Zr3Pd5 in P4/mmm; TPSS; calculated VBM–CBM gap: 0.00 eV
WTiSi2C4 in P3m1, P3m1 order with 30% unlike pairs; GGA-PBEsol; atomic volume: 11.5 Å3/atom
Pd2AgCu2In in P-6m2, at 4 GPa; WC; calculated VBM–CBM gap: 0.00 eV
W3TaS2Se4Te2 in P3m1, P3m1 order with 4% unlike pairs; MACE-MPA-0 (machine-learned potential) (remark: doubtful: it includes the strain energy of another functional's geometry); energy relative to the P3m1 ordering with 0% unlike pairs: -1.516 meV per atom